Task: estimate the transition-state theory on optB88-vdW//r²SCAN+rVV10 result for MoCl5 adsorbed on a full inhibitor layer of pivalic acid (bound by tBuCOOH + OH* → C5H9O2* + H2O; 2.8 per nm²), less one molecule per cell, on amorphous SiO2 with 4.1 OH per nm² (1.45 nm² cell, gas at 10 Pa) (remark: not checked against measurements; one patch of a glass that a learned potential made; the slab has a lower form; with estimated vibrations).
Answer: log10 of the equilibrium fractional coverage by the intact molecule, ignoring reactions (400 °C) -4.6

Task: estimate the r²SCAN+rVV10 result for the surface of amorphous InGaZnO4, initially clean, with HBr adsorbed at an areal density of 7.7 nm⁻² (1.16 nm² cell) (remark: a rebuilt layer, which a real surface needn't reach; one patch of a glass that a learned potential made).
Answer: mean Bader charge before the modification (lifted surface Zn bonded to 3 Br of the added atoms) 1.28 e, mean Bader charge after the modification (lifted surface Zn bonded to 3 Br of the added atoms) 1.12 e, mean length of the intact back bonds to O before the modification (lifted surface Zn bonded to 3 Br of the added atoms) 1.822 Å and mean length of the intact back bonds to O after the modification (lifted surface Zn bonded to 3 Br of the added atoms) 1.909 Å

Task: estimate the DD-r²SCAN result for an O vacancy defect adjacent to a Nb-for-Hf substitution in monoclinic HfO2 (on the O site with 4 Hf neighbours at a mean 2.20 Å, net spin 1 μB at charge -2 and 2 μB at charge -3, in a metastable form at charge -3).
Answer: mass-weighted displacement ΔQ between the charge states (-2/-3) 2.61 amu^½ Å and largest displacement of an atom between the charge states (-2/-3) 0.19 Å

Q: What does r²SCAN+rVV10 give for Ru_3 cluster adsorbed on Ta(110) (lowest flat-lying form)?
A: The shortest Ru-Ru distance within the cluster is 2.90 Å, the shortest distance to a surface Ta atom is 2.41 Å, the net Bader charge on the cluster is -2.56 e, the net Hirshfeld spin moment on the cluster is 0.0 μB and the adhesion energy against the free cluster frozen in this shape (positive if bound) is 17.58 eV.

Q: What does r²SCAN+rVV10 on r²SCAN geometries give for amorphous Sc2O3 with one added Al atom (charge +1, Fermi level at mid-gap, mean over cells' lowest sites) (remark: not checked against measurements; a learned potential made the glass; charge or spin leaves the guest in some cells; the glass settled further in some cells)?
A: The solution energy (against bulk Al) is -1.45 eV and the solution energy (against a free Al atom) is -5.19 eV.

Q: What does DFT-r2SCAN give for a freestanding 0.56-nm-thick (111)-oriented thin film of PtAl [P2_13] (8 atomic layers, unlike faces with the top one Pt-terminated and cut 0.87 Å above the next Al layer, 300 K, current along [10-1], by projection on atomic spheres)?
A: The share of the ballistic conductance (layer 1 from the top, Pt) is 8.1 %, the share of the ballistic conductance (layer 2 from the top, Al) is 5.1 %, the share of the ballistic conductance (layer 3 from the top, Pt) is 26.0 %, the share of the ballistic conductance (layer 4 from the top, Al) is 1.1 %, the share of the ballistic conductance (layer 5 from the top, Pt) is 13.8 % and the share of the ballistic conductance (layer 6 from the top, Al) is 5.3 %.

Q: What does DFT-r2SCAN give for O diffusion along the Σ5 (310)[001] symmetric tilt grain boundary in bcc Mo (remark: this method missed its lab check)?
A: The energy of the substitutional O above the most stable state of O there is 1.27 eV and the energy of the interstitial O above the most stable state of O there is 0.00 eV.

Task: estimate the r²SCAN on an unrelaxed geometry taken from a crystal result for gaseous Co(C8H17N4)2 (C8H17N4 has SMILES CN(C)N=CC=N[N-]C(C)(C)C) (from the crystal with space group P-1, 2 formula units per primitive cell).
Answer: energy of the S = 1/2 state relative to the S = 3/2 state 59 kJ/mol and energy of the S = 5/2 state relative to the S = 3/2 state 203 kJ/mol

Q: What does r²SCAN+rVV10//rev-vdW-DF2 give for NH2/RhSi(011) (MnP-type, Si-terminated, axes b < a < c) (remark: the same calculation in rev-vdW-DF2 missed its lab check)?
A: The formation energy (against NH3(g) and H2(g)) is -0.99 eV.

Q: What does RPBE//rev-vdW-DF2 give for splitting of chemisorbed CHCHCHCHCH into adsorbed CHCHCCHCH and a hydrogen adatom on Si-terminated NiSi2(111) (remark: not checked against measurements)?
A: The reaction energy (each species adsorbed separately) is -0.05 eV.

Task: estimate the transition-state theory on optB88-vdW//r²SCAN+rVV10 result for the reaction [C2H5S]* + Ru(tmm)(CO)3 → [C2H5S]Ru(tmm)(CO)2* + CO (Ru(tmm)(CO)3 = tricarbonyl(trimethylenemethane)ruthenium) at a full inhibitor layer of ethanethiol (bound by EtSH → C2H5S* + ½ H2; 6.1 per nm²) on bare Cu(111) (1.48 nm² cell, gas at 10 Pa) (remark: not checked against measurements; an upper limit; from a constrained structure, not a true saddle; other bonds change too; the true top may be higher; with estimated vibrations).
Answer: Arrhenius activation energy of the reaction from the adsorbed state (250 °C) 2.34 eV, log10 of the rate constant of the reaction from the adsorbed state in s⁻¹ (250 °C) -8.9 and log10 of the reaction probability per collision (250 °C) -23.6

Q: What does LAK on r²SCAN geometries give for an O atom (bonded to 1 In, 1 Ga and 2 Zn; 2.88 Å from the defect) at an O vacancy (charge 0; the missing O was bonded to 2 In and 2 Zn; nearest metals Zn at 1.6 Å, In at 1.7 Å, In at 2.4 Å, Zn at 2.4 Å and Zn at 3.7 Å) in amorphous In-Ga-Zn-O (In:Ga:Zn = 2:1:3) (remark: such values missed their lab check; a learned potential made the glass)?
A: The quadrupole coupling C_Q of ¹⁷O is -3.38 MHz.

Task: estimate the DFT-r2SCAN result for one extra Rh atom in amorphous SiC:H containing 42% H (charge 0, mean over cells' lowest sites) (remark: the glass is a bond-switching model; charge or spin leaves the guest in some cells).
Answer: net spin moment 1 μB

Q: What does r²SCAN + dilute-defect thermodynamics give for an Al vacancy defect in Al3Zr [Pm-3m] (remark: this method missed its lab check on diffusion in compounds)?
A: The effective (Arrhenius) formation energy at 300 °C (stoichiometric crystal) is 0.66 eV, the effective (Arrhenius) formation energy at 300 °C (0.2 at.% excess Al) is 0.89 eV and the effective (Arrhenius) formation energy at 300 °C (0.2 at.% excess Zr) is 0.40 eV.

Q: What does transition-state theory on r²SCAN+rVV10 give for the reaction MoO2Cl2 → MoO2Cl* + Cl* on a-TiO2 with a surface OH coverage of 4.1 per nm² (1.46 nm² cell, gas at 10 Pa) (remark: this method missed its lab check on sticking probabilities; one patch of a glass that a learned potential made; with estimated vibrations)?
A: The log10 of the prefactor of the reaction from the adsorbed state in s⁻¹ (250 °C) is 13.5 and the log10 of the rate constant of the reaction from the adsorbed state in s⁻¹ (250 °C) is 10.8.

Task: estimate the PBE0-D3(BJ) on r²SCAN+rVV10 geometries result for the reaction Si-N + H2S → Si-SH + H-N of one molecule with one Si-N bond in hydrogenated a-SiCN containing 39 atom % H (Si36N22C28H54 supercell) (at one 1.81 Å bond picked as typical, with the attacked Si bonded to 1 H, 1 N and 2 C, and the leaving N to 3 Si at angles of 109° and 123° to the bond) (remark: barely checked against measurements; the glass is a bond-switching model; probably about 0.2 eV too low, to judge by coupled cluster on molecules).
Answer: activation barrier (from the molecule's lowest state beside the bond) 1.10 eV

Task: estimate the LAK on r²SCAN geometries result for an H atom (neighbours Zn at 1.75 Å (which has 5 O); nearest O at 2.28 and 2.49 Å) with the most spin in its sphere at interstitial H (charge 0; as H on metal; nearest metals Zn at 1.7 Å, Zn at 2.3 Å, In at 2.7 Å, Ga at 2.7 Å and Zn at 3.0 Å) in amorphous In-Ga-Zn-O (In:Ga:Zn = 1:1:2) (remark: a learned potential made the glass; this form is never the stable one in HSE06).
Answer: isotropic ¹H hyperfine coupling 992 MHz, principal ¹H hyperfine value (smallest in size) 989 MHz, principal ¹H hyperfine value (middle in size) 992 MHz and principal ¹H hyperfine value (largest in size) 994 MHz

Q: What does rev-vdW-DF2//r²SCAN+rVV10 give for the reaction [C5H7O2]* + Hf(NEtMe)4 → NEtMe* + [C5H7O2]Hf(NEtMe)3 (Hf(NEtMe)4 = tetrakis(ethylmethylamido)hafnium) at a full inhibitor layer of acetylacetone (enol) (bound by Hacac + NH2* → C5H7O2* + NH3; 3.4 per nm²), less one molecule per cell, on amorphous Si3N4 film surface with NH2 and NH site densities of 4.3 and 4.3 nm⁻², respectively (1.16 nm² cell) (remark: not checked against measurements; crowded by its periodic images; from a constrained structure, not a true saddle; its edge-sharing tetrahedra may be unusually reactive; one patch of a glass that a learned potential made; the slab has a lower form)?
A: The activation barrier (from the adsorbed state) is 4.02 eV.

Task: estimate the scalar-relativistic LDA result for a neutral Al atom interacting with a neutral Os atom in vacuum (lowest electronic state found, relative to the separate atoms) (remark: not checked against measurements; lacks spin-orbit coupling, which matters here).
Answer: interaction energy (0.9 Å apart) 173.9 eV, interaction energy (1 Å apart) 108.1 eV, interaction energy (1.1 Å apart) 67.24 eV, interaction energy (1.2 Å apart) 42.09 eV, interaction energy (1.3 Å apart) 26.37 eV and interaction energy (1.4 Å apart) 15.89 eV

Task: estimate the ωB97X-D3(BJ) result for gaseous ZrCl3(NEtMe)⁺ (doublet, cation of: trichloro(ethylmethylamido)zirconium).
Answer: Zr-Cl distance (center to ligand) 2.287 Å, Zr-N distance 2.225 Å, smallest Cl-Zr-Cl angle 110 degrees, largest Cl-Zr-Cl angle 115 degrees, smallest Cl-Zr-N angle 102 degrees and largest Cl-Zr-N angle 111 degrees

Q: What does DFT-PBEsol give for a cluster of 6 In atoms on a 1L h-BN sheet (unreacted with the surface) (remark: the same calculation in r2SCAN+rVV10 missed its lab check)?
A: The energy of the heaped or upright form less the flat-lying form is -0.37 eV.

Task: estimate the PBEsol at r²SCAN's lattice result for a N-for-Si substitution in zinc-blende SiGe (an ordered alloy, charge 0, Td symmetry) (remark: the cell may be too small; may depend on the cell's size and k-points).
Answer: mean distance from N to 4 Ge neighbours (for the defect's N) 2.129 Å

Q: What does DFT-HSE06 give for interstitial Ta in ferroelectric LiNbO3 [R3c] (remark: a lower state may be missing; an unsure finite-size correction; a charge may not be stable; the guest may have taken a host atom's site; this method missed its lab check on levels)?
A: The zero phonon line (hole capture at charge +4) is 4.19 eV, the relaxation energy (hole capture at charge +4) is 0.72 eV, the mean phonon energy (hole capture at charge +4) is 93 meV, the lower bound on the Huang Rhys factor (hole capture at charge +4) is 7.8, the classical barrier to nonradiative capture (hole capture at charge +4) is 4.17 eV and the emission peak if radiative (hole capture at charge +4) is 3.47 eV.

Task: estimate the B2GP-PLYP-D3(BJ)//ωB97X-D3(BJ) result for the reaction RhH(CO)(g) → Rh(CO)(g) + H(g) (remark: not checked against measurements).
Answer: bond dissociation energy at 0 K 2.73 eV